Computed values

Nb2SrO6 (space group P2_1/c), O self-interstitial by r2SCAN with HSE06 band edges → (+3/+4) level relative to the valence band maximum 0.14 eV, (+3/+4) level's depth below the conduction band minimum 4.39 eV, (+1/+2) level relative to the valence band maximum 1.16 eV, (+1/+2) level's depth below the conduction band minimum 3.38 eV